DFT results

Within LDA, AgGaP2Se6 (monolayer, CuInP2S6-type) (structure relaxed starting from a polar configuration) (remark: the same calculation in r2SCAN+rVV10 missed its lab check; it has no polar well) is found to have a height of the mobile cation above the layer's middle of 0.001 Å. AgScP2Se6 (monolayer, CuInP2S6-type) (P↑, relaxed from a polar initial configuration) was studied in r²SCAN+rVV10 (remark: this method missed its lab check; it has no polar well), where its height of the mobile cation above the layer's middle equals 0.004 Å.